CrTi2ZrN4(11-20) slab (R3m, No. 160), thickness t = 6.1 Å by BLYP -> calculated band gap 0.00 eV
Ca2Rh2SnSiN2 (P21/m, No. 11) by HSE03 -> calculated band gap 0.00 eV
Ba3ZnHgP4 (Cm, No. 8) by AM05 -> calculated band gap 0.00 eV
KScS2(11-20) slab (R-3m, No. 166), thickness t = 5.7 Å by HSE06 -> calculated band gap 2.62 eV
MnAsSeS3 (P-1, No. 2) by r²SCAN+rVV10 -> calculated band gap 0.00 eV
LaPdZnGa2(100) slab (I-4m2, No. 119), thickness t = 8.7 Å by HSE06 -> calculated band gap 0.00 eV
Ru2CuAl3, (010) surface slab, t_film ≈ 12 Å, surface ∥ parent {110}_cubic by PBEsol+DMFT -> calculated band gap 0.00 eV
Ta2VMo3 (P4/mmm) by r²SCAN+SOC -> calculated band gap 0.00 eV